According to RPBE//rev-vdW-DF2, the SiH<sub>2</sub>OC(CH<sub>3</sub>)(CHC(CH<sub>3</sub>)(O)) surface species on Ru(10-11) (remark: the same calculation in rev-vdW-DF2 missed its lab check; some starts fell apart, so it may be short-lived) has a formation energy referenced to gas-phase CH<sub>4</sub>, H<sub>2</sub>O, SiH<sub>4</sub> and H<sub>2</sub> of 4.69 eV. According to r²SCAN+rVV10//rev-vdW-DF2, single O atom on the Rh(111) surface bearing 1.9 CH3C5H4 per nm² (1.57 nm² cell) (remark: the same calculation in rev-vdW-DF2 missed its lab check on clean surfaces; the slab's lower magnetic state isn't used) has an E<sub>f</sub> (vs. H<sub>2</sub>O(g), H<sub>2</sub>(g)) of 0.21 eV. According to RPBE//rev-vdW-DF2, adsorbed N atom on CH<sub>2</sub>CHCH<sub>2</sub>-precovered Mo(110), CH<sub>2</sub>CHCH<sub>2</sub> precoverage 2.7 × 10¹⁴ cm⁻² (1.12 nm² cell) (remark: the same calculation in rev-vdW-DF2 missed its lab check on clean surfaces) has an E<sub>f</sub> (vs. NH<sub>3</sub>(g), H<sub>2</sub>(g)) of -0.59 eV and a coverage-induced change in adsorption energy from the clean surface (positive if weaker) of 0.00 eV. At the r2SCAN meta-GGA level, near-interfacial H_i defect in an a-Al<sub>2</sub>O<sub>3</sub>/a-Si<sub>3</sub>N<sub>4</sub> stack (1.1 Å into the amorphous Si3N4 from interface 2, bonded to 1 O at charge +1, bonded to 1 Al + 1 Si at charge -1, Fermi level at the VBM of amorphous Si3N4, against H2 molecules) (remark: one site in one model; its depth differs with its charge; not checked against measurements) shows an E<sub>form</sub>(q = +1) of -0.17 eV. According to rev-vdW-DF2, SiH3SiH2SiH2 adsorbed on Si-terminated PtSi(011) (axes b < a < c) precovered with 3.8 CH3 per nm² (1.58 nm² cell) (remark: this method missed its lab check on clean surfaces) has an E<sub>f</sub> (vs. SiH<sub>4</sub>(g), H<sub>2</sub>(g)) of -1.07 eV and a coverage-induced change in adsorption energy from the clean surface (positive if weaker) of -0.02 eV. According to r²SCAN+rVV10//rev-vdW-DF2, CHCHC adsorbed on Ir(211) already carrying 5.5 O adatoms per square nanometre (1.09 nm² cell) (remark: the same calculation in rev-vdW-DF2 missed its lab check on clean surfaces) has an E<sub>f</sub> (vs. CH<sub>4</sub>(g), H<sub>2</sub>(g)) of 3.00 eV and a coverage-induced change in adsorption energy from the clean surface (positive if weaker) of 0.74 eV. According to rev-vdW-DF2, CHC(CH)O adsorbed on Al/Ru-terminated RuAl(110) (remark: this method missed its lab check) has a formation energy taking CH<sub>4</sub>(g), H<sub>2</sub>O(g) and H<sub>2</sub>(g) as reference states of 3.62 eV. According to RPBE//rev-vdW-DF2, Ti(N(CH3)2)3Cp adsorbed on Si-terminated C54-TiSi2(111) precovered with 13.2 H per nm² (1.82 nm² cell) (remark: the same calculation in rev-vdW-DF2 missed its lab check on clean surfaces; the search may have missed a lower arrangement of the layer; may include a further rebuilding of the surface) has a ΔE<sub>f</sub> (reference: Ti(N(CH<sub>3</sub>)<sub>2</sub>)3Cp gas) of 0.42 eV. At the HSE06 hybrid DFT level, O interstitial in amorphous In-Ga-Zn-O (In:Ga:Zn = 3:2:1) (at a site where it rests at charge 0 as a peroxide ion, with O bonded to Ga at 1.89 Å, Ga at 2.06 Å, and O bonded to Ga at 2.08 Å, In at 2.15 Å, In at 2.34 Å, Fermi level at the conduction band minimum, against ½O2) (remark: a learned potential made the glass; not checked against measurements, and a related check on crystals missed; a single hole may be bound too weakly; one site in one model) shows an E<sub>form</sub>, charge state -1 of 0.45 eV. According to RPBE//rev-vdW-DF2, Al(CH<sub>3</sub>) adsorbed on the Al-terminated Al<sub>3</sub>Ta(110) surface precovered with 17.2 Al atoms/nm² (1.4 nm² cell) (remark: the same calculation in rev-vdW-DF2 missed its lab check on clean surfaces) has a formation energy relative to Al(s), CH<sub>4</sub>(g) and H<sub>2</sub>(g) of 0.67 eV and a coverage-induced change in adsorption energy from the clean surface (positive if weaker) of -0.21 eV. At the optB88-vdW//rev-vdW-DF2 level, SiH<sub>3</sub>SiH<sub>2</sub>* on NiSi<sub>2</sub>(111) (Si-terminated) with 15.6 Ni per nm² pre-adsorbed (1.15 nm² cell) (remark: the same calculation in rev-vdW-DF2 missed its lab check on clean surfaces) shows an E<sub>f</sub> (vs. SiH<sub>4</sub>(g), H<sub>2</sub>(g)) of -2.03 eV and a coverage-induced change in adsorption energy from the clean surface (positive if weaker) of -1.29 eV. At the rev-vdW-DF2 level, CH3N(CH3)CH2CHN(CH3)CH3 adsorbed on Co/Si-terminated CoSi2(110) (remark: this method missed its lab check) shows a formation energy taking CH<sub>4</sub>(g), NH<sub>3</sub>(g) and H<sub>2</sub>(g) as reference states of 4.18 eV. At the rev-vdW-DF2 level, CH3C(CH3)NCCH3 adsorbed on Al-terminated NiAl(100) (remark: this method missed its lab check) shows a formation energy taking CH<sub>4</sub>(g), NH<sub>3</sub>(g) and H<sub>2</sub>(g) as reference states of 3.34 eV. At the RPBE//rev-vdW-DF2 level, acac adsorbed on Al/Cu-terminated θ-CuAl2(101) (acac: acetylacetonate) (remark: the same calculation in rev-vdW-DF2 missed its lab check) shows a formation energy taking CH<sub>4</sub>(g), H<sub>2</sub>O(g) and H<sub>2</sub>(g) as reference states of 5.17 eV. At the HISS level, N on O's site in amorphous Ga-Zn oxide (Ga:Zn = 1:2) (at an O site originally bonded to Ga at 1.77 Å, Zn at 1.90 Å, Zn at 1.96 Å, Fermi level at the conduction band minimum, against ½N2 and ½O2) (remark: a learned potential made the glass; not checked against measurements, and a related check on crystals missed; one site in one model) shows an E<sub>form</sub>, charge state +1 of 6.14 eV and an E<sub>form</sub>, charge state -1 of 3.74 eV. At the HSE06 hybrid DFT level, a Si vacancy near the interface of pseudomorphic Si0.5Ge0.5 on Si(001) (4.8 Å into the Si from interface 1, at a site bonded to 4 Si, Fermi level at the VBM of Si0.5Ge0.5, against Si) (remark: one site in one model; a nearby site is lower; a lower state of another sort isn't counted; not checked against measurements) shows an E<sub>form</sub>(q = +2) of 4.95 eV.